Simulation summary

We ran transition-state theory on r2SCAN+rVV10 (no better than guessing on published processes) on the initial uptake of HfCl4 after the inhibitor ethanol (100 Pa; a layer with a one-molecule gap in each cell wherever it stays) on bare Cu(111) versus amorphous Ta2O5 with 4.7 OH per nm² (precursor at 10 Pa) (remark: this method missed its lab check on sticking probabilities; first steps on ideal surfaces, not a film's selectivity; one patch of a glass that a learned potential made; the limits are for a further step that takes 1 s or no time; the slab has a lower form; this approach missed its lab check on selectivity; uptake on Ta2O5 may be too low) and found that its lower estimate of log10 of the relative uptake rate, Cu(111) vs. Ta<sub>2</sub>O<sub>5</sub>, at T = 150 °C is -3.0 and its upper limit of the log10 uptake-rate ratio Cu(111)/Ta<sub>2</sub>O<sub>5</sub> at 150 °C is 0.0.